Task: estimate the r²SCAN+rVV10 result for the removal of one surface atom as GeBr(g) on Ge(111):H (one H per top Ge atom) after 2.4 nm⁻² of the H is displaced by Br (1.25 nm² cell) (remark: not checked against measurements; an upper bound).
Answer: minimum removal energy over the sites sampled, any ligands coming from the surface 5.06 eV